| compound | symmetry | functional | GeBiTe3–GeBiSe3 mixing energy (P-31m endmembers as reference) [meV per atom] |
|---|---|---|---|
| ordered GeBiTe1.5Se1.5 | Cm | SCAN+rVV10 | 8.139 |